Calculations on crystalline Nb<sub>3</sub>Mo on top of amorphous Al<sub>2</sub>O<sub>3</sub>, with 2 interfacial O atoms per nm² with r2SCAN (remark: a learned potential made the glass) yield a work function of the parted electrode of 4.566 eV and a unrelaxed work of separation of 2.601 J/m². With r2SCAN, we obtain for largely disordered Pt<sub>3</sub>Y on top of amorphous HfO<sub>2</sub>, with 4.5 interfacial O atoms per nm² (remark: a learned potential made the glass) a work function of the parted electrode of 3.825 eV.